DFT results

substitutional Zn on Ge or Si sites at the Si0.5Ge0.5/Ge(001) interface, sheet concentration of 1.55×10¹⁴ atoms/cm² / r2SCAN (remark: the alloy is an ordered stand-in) / segregation energy (from the interior of Ge) 0.05 eV / segregation energy (from the interior of Si0.5Ge0.5) -0.35 eV / partition energy (inside Si0.5Ge0.5 less inside Ge) 0.41 eV
Si-for-Ga substitution at the Pd/GaAs interface, Pd(001) on GaAs(001), sheet concentration of 1.56×10¹⁴ atoms/cm² / r2SCAN (remark: the reference site may not be converged; a lone dopant may differ; an idealized interface; this method failed its lab check on Si and Ge) / segregation energy (from the interior of GaAs) -1.79 eV